Calculated properties

amorphous Ga-Zn-O with Ga:Zn = 5:1, Ga atom (bonded to 4 O at 1.81 to 1.86 Å) (the higher in coupling of 2 such), non-defective cell, melt-quench realization 6 by r2SCAN (remark: such values missed their lab check; a learned potential made the glass; the sign means little, as η is near 1) -> gallium-71 quadrupolar coupling C_Q 14.3 MHz, quadrupole asymmetry parameter η 0.98
chlorine loss from adsorbed CH3Cl (CH3Cl* → CH3* + Cl*) on the Mo/Si-terminated (110) slab of tetragonal MoSi2 by rev-vdW-DF2 -> C-Cl bond length in the transition state (breaking bond) 2.70 Å, imaginary frequency of the transition state (magnitude, rigid slab) 136 cm⁻¹, q_Bader(ads) at the TS -0.46 e, change in forward activation energy on including zero-point energy -0.15 eV